DFT-PBE gives the (11-20) facet of ordered K$_{0.8}$Na$_{0.2}$Cl [#166] (8.8 Å film) an EA of 1.58 eV.
DFT-PBEsol gives TiRuNb$_2$O$_8$ [#21] a heat of formation of -2.37 eV atom⁻¹.
DFT-PBEsol predicts that Fe$_3$Co [#65] has a mean density of states in a window of roughly ±0.2 eV centred on E$_F$ of 0.745 states/eV per atom, a mean carrier speed at the Fermi energy of 3.503 10⁵ m/s, a spin polarization around the Fermi energy of -17.72 % and a max. atomic spin moment m$_s$ of 2.516 Bohr magnetons.
PET-OMAD-S+D3(BJ) (machine-learned potential) predicts that Zn$_4$S$_3$O [#215] has a bulk modulus of 94 GPa.
PET-MAD-S 1.6 (machine-learned potential) gives In2GaAl2As5 [R3m] a Θ$_D$ (elastic) of 295.0 K.
rev-vdW-DF2 gives WSSe [#8] a volume of 19.3 A^3/atom.
DFT-PBEsol gives a substitutional carbon impurity at the phosphorus site in pyrite-type SiP$_2$ (1 in 16) an a of 5.631 Å, a ⟨d⟩ from the doped site to its 4 NNs of 2.001 Å and a relative change in volume per atom of -3.214 %.
DFT-HSE06 predicts that AlPb$_2$TaO$_6$ [#25] has a calculated largest spacing between adjacent energy levels near the Fermi level of 2.575 eV and a calculated HOMO-LUMO energy gap ΔE$_{HL}$ of 2.575 eV.